DFT results

WHfC2 (space group P-6m2) by revTPSS (remark: doubtful: it includes the strain energy of another functional's geometry) → formation energy -0.3 eV/atom